{"formula": "the Σ11 (332)[1-10] symmetric tilt grain boundary in fcc Al", "xc": "DFT (PBEsol)", "remark": "not checked against measurements", "W_sep (work of separation) [J m⁻²]": 1.64}
{"formula": "O-decorated interface (15.5 O/nm²) between two (110)-oriented C11b WSi₂ crystals", "case": "stack given from the bottom upwards, close-packed rows aligned", "xc": "RPBE", "remark": "the same calculation in r2SCAN missed its lab check; an idealized interface; the parted faces rebuild; a lower structure may exist", "W_sep at the weakest cut [J m⁻²]": 1.08}
{"formula": "Σ13 (510)[001] symmetric tilt grain boundary in CsCl-type RuAl", "xc": "DFT (r2SCAN)", "remark": "not checked against measurements", "W_sep (work of separation) [J m⁻²]": 3.94}
{"formula": "[1-10] asymmetric tilt boundary Σ9 (5 5 11)/(1 1 13) in fcc-Rh", "xc": "DFT (PBEsol)", "remark": "not checked against measurements; may depend on the cell's size", "W_sep (work of separation) [J m⁻²]": 4.57}
{"formula": "(-111) twinning boundary in the β polymorph of Ga₂O₃", "xc": "DFT (r2SCAN)", "remark": "not checked against measurements; the cut leaves faces that lie above the crystal's plain ones", "W_sep (work of separation) [J m⁻²]": 2.07}
{"formula": "(21-34) twin plane in WC-type WC", "xc": "DFT (PBEsol)", "remark": "not checked against measurements; may not be converged", "W_sep (work of separation) [J m⁻²]": 5.20}
{"formula": "Σ29 (423)[11-2] coincidence site lattice symmetric tilt boundary in fcc gold", "xc": "RPBE", "remark": "not checked against measurements", "W_sep (work of separation) [J m⁻²]": 0.90}
{"formula": "Σ5 (310)[001] symmetric tilt grain boundary in rock-salt TaC", "xc": "RPBE", "remark": "not checked against measurements", "W_sep (work of separation) [J m⁻²]": 1.97}
{"formula": "the Σ77 (8-23)[11-2] symmetric tilt grain boundary in fcc Cu", "xc": "RPBE", "remark": "not checked against measurements", "W_sep (work of separation) [J m⁻²]": 2.08}
{"formula": "Σ17(223)[1-10] symmetric tilt grain boundary of fcc iridium", "xc": "DFT (r2SCAN)", "remark": "not checked against measurements", "W_sep (work of separation) [J m⁻²]": 4.28}
{"formula": "Σ59 (553)[1-10] symmetric tilt grain boundary in rock-salt HfN", "xc": "DFT (PBEsol)", "remark": "not checked against measurements; a lower structure may exist; the cut leaves faces that lie above the crystal's plain ones; may depend on the cell's size", "W_sep (work of separation) [J m⁻²]": 3.92}
{"formula": "[1-10]-axis (112) symmetric tilt GB in rutile-structured SnO₂", "xc": "hybrid DFT (HSE06)", "remark": "not checked against measurements", "W_sep (work of separation) [J m⁻²]": 2.81}
{"formula": "the Σ65 (970)[001] symmetric tilt grain boundary in bcc Mo", "xc": "DFT (PBEsol)", "remark": "not checked against measurements", "W_sep (work of separation) [J m⁻²]": 5.09}
{"formula": "the Σ9 (110) twist grain boundary in bcc Nb", "xc": "DFT (r2SCAN)", "remark": "not checked against measurements; the cut leaves faces that lie above the crystal's plain ones", "W_sep (work of separation) [J m⁻²]": 4.26}
{"formula": "the (11-24)[1-100] symmetric tilt grain boundary in hcp Ru", "xc": "DFT (PBEsol)", "remark": "not checked against measurements", "W_sep (work of separation) [J m⁻²]": 5.40}
{"formula": "Σ11 [1-10](332) symmetrical tilt grain boundary in fcc silver", "xc": "DFT (r2SCAN)", "remark": "not checked against measurements", "W_sep (work of separation) [J m⁻²]": 1.55}
{"formula": "(110) bcc Mo/(111) fcc Cu junction incorporating 45.2 interfacial O atoms per nm² of contact area", "case": "from bottom to top, interface supercell of 11:14 surface cells, strain no more than 1.7%, close-packed rows 4° off those of the crystal before", "xc": "RPBE", "remark": "the same calculation in r2SCAN missed its lab check; an idealized interface; a small or negative work is unsure; a lower structure may exist", "W_sep at the weakest cut [J m⁻²]": 0.05}
{"formula": "the (221)[1-10] symmetric tilt grain boundary in rutile TiO2", "xc": "hybrid DFT (HSE06)", "remark": "not checked against measurements; may depend on the cell's size", "W_sep (work of separation) [J m⁻²]": 1.11}
{"formula": "Σ25 (430)[001] symmetric tilt grain boundary in diamond-cubic Si", "xc": "hybrid DFT (HSE06)", "remark": "not checked against measurements; may depend on the cell's size", "W_sep (work of separation) [J m⁻²]": 2.70}
{"formula": "Si-terminated fluorite NiSi₂(111) homojunction at an interfacial O coverage of 14.3 atoms nm⁻²", "case": "bottom-to-top order, close-packed directions parallel, both leads aligned", "xc": "DFT (PBEsol)", "remark": "the same calculation in r2SCAN missed its lab check; an idealized interface; the parted faces rebuild; a lower structure may exist", "W_sep at the weakest cut [J m⁻²]": 0.84}
{"formula": "Σ3 (110) twist grain boundary in L12 Al3Sc", "xc": "DFT (r2SCAN)", "remark": "not checked against measurements; the cut leaves faces that lie above the crystal's plain ones", "W_sep (work of separation) [J m⁻²]": 2.20}
{"formula": "twin boundary on (40-41) in WC-type TaN", "xc": "DFT (r2SCAN)", "remark": "not checked against measurements; a lower structure may exist", "W_sep (work of separation) [J m⁻²]": 3.59}
{"formula": "bcc-W(001)/O/bcc-W(001) with an interfacial O areal density of 8.3 nm⁻²", "case": "stack given from the bottom upwards, close-packed rows aligned", "xc": "DFT (r2SCAN)", "remark": "this method missed its lab check; an idealized interface; the parted faces rebuild; it has moments that may be an artifact; a lower structure may exist", "W_sep at the weakest cut [J m⁻²]": 4.22}
{"formula": "the (114)[1-10] symmetric tilt grain boundary in θ-CuAl2", "xc": "DFT (r2SCAN)", "remark": "not checked against measurements", "W_sep (work of separation) [J m⁻²]": 2.29}
{"formula": "Σ59 (7-13)[11-2] symmetric tilt grain boundary in diamond-cubic C", "xc": "hybrid DFT (HSE06)", "remark": "not checked against measurements; the cut leaves faces that lie above the crystal's plain ones", "W_sep (work of separation) [J m⁻²]": 7.50}
{"formula": "Σ21 (4-21)[11-2] symmetric tilt grain boundary in rock-salt MgO", "xc": "DFT (PBEsol)", "remark": "not checked against measurements", "W_sep (work of separation) [J m⁻²]": 2.11}
{"formula": "(-131) twinning interface in monoclinic HfO₂", "xc": "DFT (PBEsol)", "remark": "not checked against measurements", "W_sep (work of separation) [J m⁻²]": 2.48}
{"formula": "the CsCl-type IrAl(110) / 7.9 F atoms per nm² / CsCl-type IrAl(110) junction", "case": "listed from the bottom up, close-packed rows parallel", "xc": "DFT (r2SCAN)", "remark": "this method missed its lab check; an idealized interface; the parted faces rebuild; a lower structure may exist", "W_sep at the weakest cut [J m⁻²]": 2.50}
{"formula": "Σ9 (111)/(-1-15)[1-10] asymmetric tilt grain boundary in CsCl-type NiAl", "xc": "DFT (r2SCAN)", "remark": "not checked against measurements", "W_sep (work of separation) [J m⁻²]": 3.71}
{"formula": "(110) bcc W/(111) fcc Cu junction incorporating 3 interfacial O atoms per nm² of contact area", "case": "from bottom to top, interface supercell of 14:18 surface cells, strain no more than 1.3%, close-packed rows 6° off those of the crystal before", "xc": "DFT (PBEsol)", "remark": "the same calculation in r2SCAN missed its lab check; an idealized interface", "W_sep at the weakest cut [J m⁻²]": 2.76}
{"formula": "C-decorated interface (2.8 C/nm²) between two (110)-oriented C11b MoSi₂ crystals", "case": "stack given from the bottom upwards, close-packed rows aligned", "xc": "DFT (PBEsol)", "remark": "the same calculation in r2SCAN missed its lab check; an idealized interface", "W_sep at the weakest cut [J m⁻²]": 3.67}
{"formula": "Σ11 (113)[1-10] symmetric tilt grain boundary in diamond-cubic Ge", "xc": "hybrid DFT (HSE06)", "remark": "not checked against measurements", "W_sep (work of separation) [J m⁻²]": 2.04}